We ran r2SCAN on HfScRu (space group Pmmm, orthorhombic) (uniaxial strain ε = -0.75% along [010]) and found that its longest distance from Sc to its first shell of neighbours is 3.231 Å and its mean transverse strain is 0.259 %.